Computed values

compound  space group  system  functional  result
Pt3GaO8  R-3m  Ge dopant on a Ga site, on 1 of 4 sublattice sites  rVV10  substitutional energy -0.59 eV
RhNi  I41/amd  (100) surface, 7.2 Å film  GGA-PBEsol  work function 5.17 eV
BaPtTe  P63/mmc  neutral missing Pt atom, 24-atom host supercell  HSE  calculated E_LUMO − E_HOMO 0.060 eV
ordered Cd0.5Hg0.5S0.5Se0.5  P3m1  -  r2SCAN+D3(BJ)-ATM  E_f -0.51 eV per atom
NbPd  -  (101) film, about 9 Å thick ({111} on the underlying cubic axes), with Cd for the outermost Nb  GGA-PBEsol  average nearest-neighbor distance 2.745 Å; thickness excluding van der Waals radii 7.150 Å; first-neighbor distance from a substitutional site to the film's host atoms 2.823 Å
SrPd2Sb(100) slab  Pnma  film 7.8 angstroms in thickness  HISS+SOC  DOS within ~0.2 eV of E_F 0.526 states/eV per atom
Pt5Sn2  P4/mmm  Bi dopant on a Sn site (12-fold site), x_Bi = 12.5%  r²SCAN  DOS within ~0.4 eV of E_F 0.286 states/eV per atom
Sr2Zn4InAl3  P-4m2  -  r²SCAN  cell length a 4.374 Å; c-axis length 11.19 Å
Si4C  Imm2  -  rev-vdW-DF2  DOS within ~0.4 eV of E_F 0.072 states/eV per atom
Nb3Ir  Pm-3n  Re substituting for Nb, 1 in 24  GGA-PBEsol  substitutional energy 0.48 eV
ordered ZnS0.625Te0.375  P3m1  Cd dopant on a Zn site (site 6 of 8), on 1 of 32 sublattice sites  GGA-PBEsol  substitutional energy 0.22 eV
VB  I41/amd  -  MS-PBEl  DOS within ~0.2 eV of E_F 0.324 states/eV per atom